Formula	Space group	System	Method	Result
Ta-W-Mo compound TaWMo2	#10	biaxial ε∥ = -1%, (001) plane	r²SCAN	lattice constant a 2.747 Å; lattice constant b 4.445 Å; lattice constant c 5.341 Å; density 14.37 g/cm³; mean distance to the nearest neighbour 2.733 Å; shortest distance from Mo to its first shell of neighbours 2.728 Å
HfSiC2	P63mc	+0.5% biaxial strain in the (0001) plane	PBE	lattice constant a 3.325 Å; lattice constant c 11.15 Å; density 7.171 g/cm³; mean distance to the nearest neighbour 1.979 Å; shortest distance from C to its first shell of neighbours 1.900 Å; longest distance from C to its first shell of neighbours 2.219 Å